Calculated properties

SG4 gives a (10-10)-oriented Ca3NiIn3Ge2 surface (space group P-62m, No. 189) (slab thickness = 12.6 Å) a near-Fermi-level density of states (DOS, window half-width ≈ 0.2 eV) of 0.546 states/eV per atom.
DFT-HSE06 gives In2CuAu3Sn3 (space group P3m1) a near-Fermi-level density of states (DOS, window half-width ≈ 0.2 eV) of 0.281 states/eV per atom.
DFT-r2SCAN predicts that PdCo3SiGe3 (space group Cm, No. 8) has a near-Fermi-level density of states (DOS, window half-width ≈ 0.2 eV) of 0.531 states/eV per atom.
DFT-PBEsol predicts that the (101) surface of Rb2OsCl4Br2 (space group I4/mmm) (11.6 Å film) has a near-Fermi-level density of states (DOS, window half-width ≈ 0.2 eV) of 0.637 states/eV per atom, a spin polarization near E_F of -99.79 % and a largest local spin magnetic moment μ_spin of 1.306 μ_B.
r²SCAN+SOC predicts that ScHfRhZn (space group P4mm) has a near-Fermi-level density of states (DOS, window half-width ≈ 0.2 eV) of 0.729 states/eV per atom and a mean carrier speed at the Fermi energy of 3.421 10⁵ m/s.
DFT-PBEsol gives a (100)-oriented BaMoFeP2 surface (space group I-4m2, No. 119) (slab thickness = 5.8 Å) a near-Fermi-level density of states (DOS, window half-width ≈ 0.2 eV) of 0.841 states/eV per atom, a spin polarization near E_F of -25.98 % and a largest local spin magnetic moment μ_spin of 2.153 μ_B.
DFT-r2SCAN predicts that a (10-10)-oriented Ni3Cu2Ga surface (space group P-3m1, No. 164) (slab thickness = 10.3 Å) has a near-Fermi-level density of states (DOS, window half-width ≈ 0.2 eV) of 0.490 states/eV per atom.
r²SCAN+D3(BJ)-ATM gives VNbCSn (space group P-6m2, No. 187) a near-Fermi-level density of states (DOS, window half-width ≈ 0.2 eV) of 0.549 states/eV per atom.
r²SCAN+rVV10 gives RuIr4 (space group I4/m) a near-Fermi-level density of states (DOS, window half-width ≈ 0.2 eV) of 0.836 states/eV per atom.
DFT-HSE06 gives Ti3Fe2Al (space group P4/mmm, No. 123) a near-Fermi-level density of states (DOS, window half-width ≈ 0.2 eV) of 0.329 states/eV per atom.
DFT-r2SCAN gives the (10-10) surface of Hf2NiAsP (space group P63/mmc) (13.0 Å film) a near-Fermi-level density of states (DOS, window half-width ≈ 0.2 eV) of 0.320 states/eV per atom.
DFT-r2SCAN predicts that a (010)-oriented Ta5W surface (space group Cmmm, No. 65) (slab thickness = 13.8 Å) has a near-Fermi-level density of states (DOS, window half-width ≈ 0.2 eV) of 1.183 states/eV per atom.
HSE03 predicts that a (010)-oriented PtNi2Cu3 surface (space group Cm, No. 8) (slab thickness = 7.8 Å) has a near-Fermi-level density of states (DOS, window half-width ≈ 0.2 eV) of 0.259 states/eV per atom, a spin polarization near E_F of -1.69 % and a largest local spin magnetic moment μ_spin of 0.995 μ_B.
optPBE-vdW predicts that a (001)-oriented ScIrO4 surface (space group P21/c, No. 14) (slab thickness = 10.5 Å) has a near-Fermi-level density of states (DOS, window half-width ≈ 0.2 eV) of 0.641 states/eV per atom.
DFT-HSE06 predicts that a (110)-oriented ScHfIrCu surface (space group F-43m, No. 216) (slab thickness = 6.8 Å) has a near-Fermi-level density of states (DOS, window half-width ≈ 0.2 eV) of 0.477 states/eV per atom.
HISS gives Ba6Pd2Zn (space group P-31m, No. 162) a near-Fermi-level density of states (DOS, window half-width ≈ 0.2 eV) of 0.482 states/eV per atom.
DFT-HSE06 gives a (100) film of V3Mo (about 9 Å thick ({100} on the underlying cubic axes), with Nb for the outermost V) a near-Fermi-level density of states (DOS, window half-width ≈ 0.2 eV) of 0.772 states/eV per atom.
DFT-PBEsol gives a (110)-oriented CuAu2Te4 surface (space group C2/m, No. 12) (slab thickness = 7.9 Å) a near-Fermi-level density of states (DOS, window half-width ≈ 0.2 eV) of 0.388 states/eV per atom.
DFT-PBEsol gives a (001)-oriented Ta3Al surface (space group Cmcm, No. 63) (slab thickness = 9.3 Å) a near-Fermi-level density of states (DOS, window half-width ≈ 0.2 eV) of 0.811 states/eV per atom.
r²SCAN+SOC predicts that a (100)-oriented Cs2TcBr4I2 surface (space group I4/mmm, No. 139) (slab thickness = 15.5 Å) has a near-Fermi-level density of states (DOS, window half-width ≈ 0.2 eV) of 1.319 states/eV per atom.
DFT-PBEsol predicts that a (110)-oriented Ta2MoN3 surface (space group Pmc21, No. 26) (slab thickness = 8.2 Å) has a near-Fermi-level density of states (DOS, window half-width ≈ 0.2 eV) of 0.412 states/eV per atom.
DFT-HSE06 predicts that Zr2Ni2In (space group Cmmm, No. 65) has a near-Fermi-level density of states (DOS, window half-width ≈ 0.2 eV) of 0.495 states/eV per atom.
WC predicts that a (10-10)-oriented YPdZn surface (space group P-62m, No. 189) (slab thickness = 6.2 Å) (remark: doubtful) has a near-Fermi-level density of states (DOS, window half-width ≈ 0.2 eV) of 0.637 states/eV per atom.
r²SCAN+rVV10 gives a (11-20)-oriented Pd2NiAu surface (space group R-3m, No. 166) (slab thickness = 8.3 Å) a near-Fermi-level density of states (DOS, window half-width ≈ 0.2 eV) of 0.587 states/eV per atom, a spin polarization near E_F of -51.70 % and a largest local spin magnetic moment μ_spin of 1.188 μ_B.